{"compound": "BaAg2As2(1 0 0) surface", "space_group": "I4/mmm, tetragonal", "system": "film thickness 9.0 Å", "method": "PBEsol", "mean density of states in a window of roughly ±0.2 eV centred on E_F [states/eV per atom]": 0.235}
{"compound": "TiGeSi(1 1 0) surface", "space_group": "F222, orthorhombic", "system": "film thickness 6.3 Å", "method": "PBE", "mean density of states in a window of roughly ±0.2 eV centred on E_F [states/eV per atom]": 0.504}
{"compound": "RuNiSi", "space_group": "P-62m, hexagonal", "method": "LDA", "mean density of states in a window of roughly ±0.2 eV centred on E_F [states/eV per atom]": 1.163}
{"compound": "TiPtSi2", "space_group": "Pmn21, orthorhombic", "method": "PBE", "mean density of states in a window of roughly ±0.2 eV centred on E_F [states/eV per atom]": 0.439}
{"compound": "TiSnSSe3", "space_group": "Pm", "system": "sheet, 3 layers", "method": "LDA", "mean density of states in a window of roughly ±0.2 eV centred on E_F [states/eV per atom]": 0.236}
{"compound": "vanadium dioxide(R)", "method": "PBE", "mean density of states in a window of roughly ±0.2 eV centred on E_F [states/eV per atom]": 0.484, "spin polarisation near the Fermi level [%]": 91.77, "highest spin moment of any atom [μ_B]": 1.039}
{"compound": "MnCu5", "space_group": "P2/m", "system": "(001) surface, 19.0 Å film", "method": "PBEsol", "mean density of states in a window of roughly ±0.2 eV centred on E_F [states/eV per atom]": 0.441, "spin polarisation near the Fermi level [%]": -31.18, "highest spin moment of any atom [μ_B]": 3.567}
{"compound": "LaRhGe3(1 0 0) surface", "space_group": "I4mm, tetragonal", "system": "film thickness 6.6 Å", "method": "LDA", "mean density of states in a window of roughly ±0.2 eV centred on E_F [states/eV per atom]": 0.383}
{"compound": "WMoSi2(10-10) surface", "space_group": "P-3m1, trigonal", "system": "film thickness 5.4 Å", "method": "r2SCAN+rVV10", "mean density of states in a window of roughly ±0.2 eV centred on E_F [states/eV per atom]": 0.769}
{"compound": "η-MgZn2(10-10) surface", "system": "film thickness 8.9 Å", "method": "LDA", "remark": "doubtful", "mean density of states in a window of roughly ±0.2 eV centred on E_F [states/eV per atom]": 0.301}
{"compound": "HfTaC2", "space_group": "P4/mmm, tetragonal", "method": "r2SCAN+rVV10", "mean density of states in a window of roughly ±0.2 eV centred on E_F [states/eV per atom]": 0.247, "mean carrier speed at the Fermi energy [10⁵ m/s]": 8.587}
{"compound": "WGeSi(0 0 1) surface", "space_group": "Cmcm, orthorhombic", "system": "film thickness 11.6 Å", "method": "RPBE", "mean density of states in a window of roughly ±0.2 eV centred on E_F [states/eV per atom]": 0.614}
{"compound": "bcc Fe", "space_group": "Im-3m", "system": "(111) surface, 4.0 Å film", "method": "PBEsol", "mean density of states in a window of roughly ±0.2 eV centred on E_F [states/eV per atom]": 1.174, "spin polarisation near the Fermi level [%]": -8.54, "highest spin moment of any atom [μ_B]": 2.821}
{"compound": "GeSiCSn", "space_group": "R3m, rhombohedral", "method": "r2SCAN", "mean density of states in a window of roughly ±0.2 eV centred on E_F [states/eV per atom]": 0.023}
{"compound": "Cd3S2Se", "space_group": "P-3m1", "system": "(11-20) surface, 5.8 Å film", "method": "LDA", "mean density of states in a window of roughly ±0.2 eV centred on E_F [states/eV per atom]": 0.416}
{"compound": "nickel monoaluminide", "system": "slab cut parallel to the (001) plane, thickness ≈ 10 Å, indices referred to the ordered cell", "method": "LDA", "mean density of states in a window of roughly ±0.2 eV centred on E_F [states/eV per atom]": 0.582}